| Crystal | Symmetry | System | Theory | Remark | Result |
|---|---|---|---|---|---|
| the reaction Ru(C2H5)Cp(CO)2* → Ru(C2H5)(CO)2* + (Cp)* on Ru(0001) precovered with 7.5 CO per nm² | - | 1.59 nm² cell | RPBE//rev-vdW-DF2 | DFT didn't follow the whole path | energy of the transition state relative to the gas-phase reactant 3.94 eV |
| cubic GaAs | - | As-on-Ga antisite next to a Ga vacancy, charge 0, spin 1/2, about C1 symmetry, nucleus: As with 4 Ga at 2.45 to 2.48 Å, 4.05 Å from the atom with the most spin | DFT-HSE06 | probably depends on the cell's size | quadrupole coupling eQVzz/h of ⁷⁵As 14.4 MHz; field-gradient asymmetry η 0.46; net spin on the atom (in its Voronoi cell) 0.048 electrons; net s spin on the atom (in its PAW sphere) 0.001 electrons; net p spin on the atom (in its PAW sphere) 0.028 electrons |
| alpha-quartz SiO<sub>2</sub> | - | C at the O position next to interstitial K, charge 0, spin 1/2, about C1 symmetry, nucleus: Si with 3 O at 1.60 to 1.64 Å and 1 C at 1.84 Å, 1.84 Å from the atom with the most spin | PBEsol on HSE06 geometries | - | net spin on the atom (in its Voronoi cell) 0.013 electrons |
| non-crystalline In-Zn oxide of metal composition In:Zn = 2:1 | - | Zn atom (bonded to 4 O; 3.36 Å from the defect) at interstitial H (charge +1; as a hydroxyl; nearest metals Zn at 2.4 Å, In at 2.8 Å, In at 2.8 Å, In at 2.9 Å and In at 3.2 Å) | LAK on r2SCAN geometries | such values missed their lab check; a learned potential made the glass | quadrupole coupling C_Q of ⁶⁷Zn -15.7 MHz |
| alpha-quartz GeO<sub>2</sub> | P3<sub>1</sub>21 | Y at the Ge position next to Y at the Ge position, charge -1, spin 1/2, about C1 symmetry, nucleus: Ge with 5 O at 1.78 to 1.93 Å, 1.81 Å from the atom with the most spin | DFT-HSE06 | this charge is never the stable one | quadrupole coupling eQVzz/h of ⁷³Ge 34.1 MHz; field-gradient asymmetry η 0.71; net spin on the atom (in its Voronoi cell) -0.015 electrons; net s spin on the atom (in its PAW sphere) -0.007 electrons; net p spin on the atom (in its PAW sphere) -0.014 electrons |
| monoclinic ZrO<sub>2</sub> | - | F at the O position next to Hf at the Zr position, charge 0, spin 1/2, on the O site with 3 Zr at a mean 2.09 Å, about C1 symmetry, nucleus: Zr with 7 O at 2.07 to 2.26 Å, 3.39 Å from the atom with the most spin | DFT-HSE06 | hardly checked against measurements for such a metal; much of the isotropic part may be the PAW potential's error; the isotropic part is numerically unsure by about 3 MHz; the orbital term is left out, and may be large; the isotropic part lacks core polarization | isotropic ⁹¹Zr hyperfine coupling a -6.30 MHz |
| scandium- and chlorine-doped TiO<sub>2</sub> anatase (1 Sc in place of titanium and 1 Cl in place of oxygen in 16 formula units) | - | zero-stress geometry in Pm, lowest-energy atomic arrangement found, directions of the perfect anatase cell, taking a ≤ b | PBEsol on r2SCAN+rVV10 geometries | not checked against measurements | mean Born effective charge of O along a -3.20 e; mean Born effective charge of O along b -3.04 e; mean Born effective charge of O along c -2.83 e; mean Born effective charge of Cl along a -0.39 e; mean Born effective charge of Cl along b -2.11 e; mean Born effective charge of Cl along c -0.90 e |
| atomic H adsorbed on Ru/Si-terminated CsCl-type RuSi(110) precovered with 12.3 Si per nm² | - | slab cell with a surface area of 0.97 nm² | rev-vdW-DF2 | - | shortest bond from adsorbate H to surface Si 1.52 Å |
| atomic H on Si-terminated CoSi<sub>2</sub>(111) with 6.1 Si per nm² preadsorbed | - | slab cell with a surface area of 1.49 nm² | r2SCAN+rVV10//rev-vdW-DF2 | the same calculation in rev-vdW-DF2 missed its lab check on clean surfaces; the surface itself rearranges; the clean surface's cell may differ in width | change in adsorption energy from the clean surface (positive if weaker) -0.31 eV |
| reaction of [TaO(OH)<sub>3</sub>(H<sub>2</sub>O)<sub>2</sub>] with C<sub>9</sub>H<sub>7</sub>NO in water to give [Ta(C<sub>9</sub>H<sub>6</sub>NO)(OH)<sub>4</sub>] and 2 H<sub>2</sub>O | - | ligand, in any protonation state: 8-hydroxyquinolinate | PBE0-D3(BJ)/SMD//B3LYP-D4 with 12 explicit outer waters | not checked against measurements, and ωB97M-V/SMD's mean absolute error on binding constants is 2.5 log units | log10 of the equilibrium constant at 25 °C 9.8 |
| β-Si<sub>3</sub>N<sub>4</sub> | P6<sub>3</sub>/m | Mg at the Si position next to interstitial H, M<sub>tot</sub> = 1 μ_B at q = -2, M<sub>tot</sub> = 0 μ_B at q = -3 | DFT-HSE06 | one charge is never the lowest (negative U); it has rearranged away from the named sites; the pair isn't bound at some charges; such energies were too low in their lab check | vertical emission energy if radiative (electron capture at charge -2) 0.28 eV; vertical photoionization energy (electron release from charge -3) 4.16 eV; vertical emission energy if radiative (hole capture at charge -3) 1.61 eV; vertical photoionization energy (hole release from charge -2) 5.49 eV |
| clean (111) surface of aluminum | - | band of the umbrella of CH3 bonded to Si (2 modes per cell) at the reacting site after the step SiMe3* → SiMe2* + Me* (earlier: SiMe3(NMe2) dissociates at its bond to NMe2), 1.1 nm² per periodic cell | r2SCAN+rVV10 | such values missed their lab check in r2SCAN+rVV10; the product may have lower forms | harmonic wavenumber of the band's lowest mode 1228 cm-1; harmonic wavenumber of the band's highest mode 1243 cm-1 |